DFT results

compound & symmetry & system & method & remark & phonon-limited resistivity at 300 K [μΩ cm] \\
\hline
tetragonal Sr$_2$GeAl$_7$ & P$\bar{4}$m2 & - & PBEsol & - & 26.7 \\
hexagonal Ti$_3$ZnAl$_3$Si$_2$ & P$\bar{6}$2m & - & r2SCAN & doubtful & 125.5 \\
tetragonal BaRuNiGe$_2$ & I$\bar{4}$m2 & - & r2SCAN & - & 25.3 \\
cubic Zr$_2$RuRh & Fm$\bar{3}$m & - & PBEsol & - & 28.2 \\
cubic Pt$_3$Pd & Pm$\bar{3}$m & lattice parameters set to Pt$_3$Ag values & r2SCAN & - & 13.0 \\
CaRuNiSi2 & I-4m2 & - & PBEsol & - & 13.4 \\
tetragonal TiHfSb & I4mm & - & r2SCAN & - & 60.3 \\
tetragonal PdCu$_2$ & I4/mmm & - & r2SCAN & - & 2.1 \\
NbNi3 & P63/mmc & - & r2SCAN & - & 27.7 \\
cubic ZnCu$_7$ & Fm$\bar{3}$m & - & r2SCAN & - & 2.6 \\
orthorhombic Ir$_3$Au & Cmmm & - & r2SCAN & - & 18.1 \\
tetragonal BaRu$_2$Sb$_2$ & I4/mmm & - & PBEsol & - & 25.7 \\